When the reaction Co(CH3COO)* + CH3COOH(g) → Co(CH3COO)2* + H* (on O) at a top Co atom (originally bonded to 5 O) on bare (100) facet of CoO (1.42 nm² slab cell) is calculated with rev-vdW-DF2//r2SCAN+rVV10 (remark: not checked against measurements; its electronic state is in doubt), the reaction energy of the ligand's uptake is -1.76 eV.
When In-doped ZnTe (F-43m, 2.8×10²⁰ cm⁻³, 1.56% of Zn sites substituted) (non-SOC calculation, ordered array of charge-neutral dopants, undoped r2SCAN+rVV10 cell parameters) is calculated with TASK on r2SCAN geometries (remark: not checked against measurements), the calculated mean energy of the majority-spin impurity band in the gap (above the valence band edge) is 1.97 eV, the calculated bottom of the majority-spin impurity band in the gap (above the valence band edge) is 1.79 eV, the calculated top of the majority-spin impurity band in the gap (above the valence band edge) is 2.02 eV, the filling of the majority-spin impurity band in the gap is 100 %, the share on In of the majority-spin impurity band in the gap is 28 % and the share on In's neighbors of the majority-spin impurity band in the gap is 56 %.
When rutile TiO2 with 1 Ti replaced by C in a supercell of 16 formula units (stress-free, space group Cm, the ideal rutile cell's axes a ≤ b) is calculated with r2SCAN+rVV10 (remark: this method missed its lab check; the cell is polar, so this may be a frozen ferroelectric's response; undoped rutile TiO2 comes out much too soft), the soft-mode frequency along a is 74 cm-1, the soft-mode frequency along b is 81 cm-1, the soft-mode frequency along c is 66 cm-1, the soft-mode share of the ionic permittivity along a is 0.55, the soft-mode share of the ionic permittivity along b is 0.35 and the soft-mode share of the ionic permittivity along c is 0.53.
When the Ti-H pair (Ti_Al–H_i) in aluminum nitride (charge -1, spin 1/2, about Cs symmetry, nucleus: Al with 4 N at 1.83 to 1.91 Å, 3.17 Å from the atom with the most spin, mean of 2 alike) is calculated with HSE06, the net spin on the atom (in its Voronoi cell) is 0.005 electrons, the net s spin on the atom (in its PAW sphere) is 0.003 electrons and the net p spin on the atom (in its PAW sphere) is 0.003 electrons.
When the Ga-vacancy pair (Ga_As–V_As) in gallium arsenide (charge -1, atom: Ga with 3 As at 2.39 to 2.40 Å, 2.9 Å from the defect) is calculated with HSE06 ΔSCF on r2SCAN geometries (remark: such values missed their lab check, which had only other elements; one k-point can split like atoms by about 0.3 eV), the core-level Ga 2p binding-energy shift (relative to the perfect crystal) is 0.41 eV.
When the gas-phase dissociative electron attachment e⁻ + WOCl4(thf) → WCl4(thf)⁻ + O (thf: tetrahydrofuran) is calculated with B2GP-PLYP-D3(BJ)//ωB97X-D3(BJ) (remark: not checked against measurements), the thermochemical threshold energy at 0 K is 4.50 eV.
We ran rev-vdW-DF2 on GaMe3 adsorbed on Pt(111), with a quarter layer of O in fcc hollows (2×2) (coverage 0.94 per nm², reacted: split into GaCH3 (on O and Pt), CH3 (on O) and CH3 (on Pt), 2 Ga-C bonds opened) (remark: not checked against measurements; other products may be lower) and found that its reactive adsorption energy from the gas (negative if exothermic) is -3.51 eV.
We ran r2SCAN+rVV10 on rev-vdW-DF2 geometries on an ordered monolayer of the amine C18H39N (R-NH2 → RNH2*, R = octadecyl) on bare CoSi2(111), ending in a Si-Co-Si trilayer (remark: this kind of calculation missed its lab check; at one density or more, not every molecule is bonded to the surface) and found that its packing density with the lowest energy per molecule (out of 3.28, 4.1 and 5.47) is 3.28 molecules/nm².